First-principles data

Within DD-RSH-CAM, substitutional Hf on the Ca site in cubic CaF2 (remark: spin-orbit coupling matters here, and is left out; less sure for a partly filled d or f shell; the host's gap may be too wide) is found to have a (1+/2+) CTL above the VBM of 9.80 eV, a (1+/2+) CTL below the CBM of 3.55 eV, a (2-/1-) CTL above the VBM of 12.12 eV, a (2-/1-) CTL below the CBM of 1.22 eV, a (3-/2-) CTL above the VBM of 12.64 eV and a (3-/2-) CTL below the CBM of 0.71 eV.
Within r2SCAN, substitutional P on the O site in c-In2O3 (spin-polarized, total moment 1 μB at charge state +2 and 0 μB at charge state +1) (remark: it has rearranged away from the named sites; one charge is never the lowest (negative U); this method missed its lab check) is found to have a (1+/2+) CTL above the VBM of 0.91 eV and a (1+/2+) CTL below the CBM of 0.76 eV.
Within G₀W₀@r²SCAN + r²SCAN relaxation energies, an interstitial Cu atom in B4C (space group Cm) (remark: a lower state may be missing; less sure for a partly filled d or f shell; the host's gap may be too narrow; not converged with the cell's size; not checked against measurements) is found to have a (1-/1+) CTL above the VBM of 3.08 eV.
Within HSE06, substitutional Hg on the Zr site in monoclinic O2Zr (μ_tot(q = +1) = 1 μB, μ_tot(q = 0) = 0 μB, q = +1 in a metastable atomic configuration) is found to have a (0/1+) CTL above the VBM of 0.94 eV and a (0/1+) CTL below the CBM of 4.35 eV.
C on Te's site in free-standing monolayer 2H-MoTe2 was studied in dielectric-dependent range-separated hybrid r²SCAN (remark: such values missed their lab check), where its (1-/0) CTL above the VBM equals 1.31 eV, its (1-/0) CTL below the CBM equals 0.60 eV and its (0/-1) charge transition level relative to the vacuum level equals -4.09 eV.
Within DD-r²SCAN, substitutional As on the Al site in α-Al2O3 (space group R-3c) (ground-state structure at each charge state q) (remark: not checked against measurements) is found to have a (0/2+) CTL above the VBM of 5.08 eV, a pressure derivative of the (+2/0) level position above the valence-band maximum of 22 meV/GPa and a pressure coefficient of the depth of the (+2/0) charge transition level below the conduction band edge of 29 meV/GPa.
Within r2SCAN, a native Si interstitial in β-N4Si3 (space group P6_3/m) (μ_tot(q = +3) = 1 μB, μ_tot(q = +2) = 0 μB, q = +2 in a metastable atomic configuration) (remark: one charge would lose its carrier to a band; this method missed its lab check) is found to have a (2+/3+) CTL above the VBM of -0.22 eV and a (2+/3+) CTL below the CBM of 5.21 eV.
Substitutional Mo on the Sn site in romarchite (OSn) was studied in r²SCAN+rVV10 with HSE06 band edges (remark: an unsure finite-size correction; less sure for a partly filled d or f shell; this method missed its lab check), where its (0/1+) CTL above the VBM equals 0.20 eV and its (0/1+) CTL below the CBM equals 0.07 eV.
Experimentally, Ga2O3 (β, C2/m) has a defect level below the conduction band of 30 meV, or 0.03 eV (for Si, shallow donor, temperature-dependent Hall effect) and a defect level below the conduction band of 28.5 meV (single crystal, for Si, donor, Si concentration 1.43e17 cm-3, temperature-dependent Hall effect). Within DD-RSH-CAM + a hydrogenic model with r²SCAN's band mass, substitutional Si on the Ga site in α-Ga2O3 (space group R-3c) (remark: the host's gap may be too wide; this method missed its lab check) is found to have a (0/1+) CTL above the VBM of 5.89 eV and a (0/1+) CTL below the CBM of 0.02 eV.
Within DD-RSH-CAM, Li on C's site in 3C-SiC (space group F-43m) (remark: a charge may not be stable) is found to have a (1-/0) CTL above the VBM of 2.42 eV and a (1-/0) CTL below the CBM of 0.02 eV.
Within r²SCAN+rVV10 with spin–orbit coupling, a single H adatom on a suspended As monolayer with the buckled hexagonal structure (remark: such values missed their lab check) is found to have a (0/1+) CTL above the VBM of 0.55 eV, a (0/1+) CTL below the CBM of 1.25 eV, a (+1/0) charge transition level relative to the vacuum level of -5.00 eV, a (1-/0) CTL above the VBM of 1.39 eV, a (1-/0) CTL below the CBM of 0.41 eV and a (0/-1) charge transition level relative to the vacuum level of -4.16 eV.
Within HSE06, substitutional Ga on the Si site adjacent to a missing Si atom in zincblende Si0.5Ge0.5 (alloy with ordered site occupancy, spin-only moment 0 μ_B at charge state -1, 1 μ_B at charge state -2) (remark: the same atoms are lower as another defect; the spin is unsure; the pair isn't bound at some charges) is found to have a (2-/1-) CTL above the VBM of 0.69 eV and a (2-/1-) CTL below the CBM of 0.41 eV.
Cr on Ga's site in wurtzite GaN (space group P63mc) (net spin 2 μB at charge +1 and 3 μB at charge 0) was studied in DD-r²SCAN, where its (0/1+) CTL above the VBM equals 2.13 eV and its (0/1+) CTL below the CBM equals 1.56 eV.
Substitutional F on the O site adjacent to a missing O atom in monoclinic HfO2 (space group P2_1/c) (ground-state structure at each charge state q) was studied in HSE06 (remark: its two charges lie on unlike sites or axes; not checked against measurements), where its (0/1+) CTL above the VBM equals 5.01 eV, its pressure derivative of the (+1/0) level position above the valence-band maximum equals 3 meV/GPa and its pressure coefficient of the depth of the (+1/0) charge transition level below the conduction band edge equals -3 meV/GPa.
Sn_Se in free-standing monolayer 2H-WSe2 was studied in rev-vdW-DF2 (remark: such values missed their lab check), where its (0/1+) CTL above the VBM equals 0.05 eV, its (0/1+) CTL below the CBM equals 1.55 eV, its (+1/0) charge transition level relative to the vacuum level equals -5.26 eV, its (1-/0) CTL above the VBM equals 1.00 eV, its (1-/0) CTL below the CBM equals 0.60 eV and its (0/-1) charge transition level relative to the vacuum level equals -4.32 eV.
Within G₀W₀@r²SCAN + r²SCAN relaxation energies, an interstitial Si atom in α-AlF3 (remark: a lower state may be missing; an unsure finite-size correction; the host's gap may be too narrow; not converged with the cell's size; not checked against measurements) is found to have a (0/2+) CTL above the VBM of 8.06 eV.